MnZnO2 in Pmc21
functional: optB88-vdW
total magnetic moment per atom: 1.25 μB/atom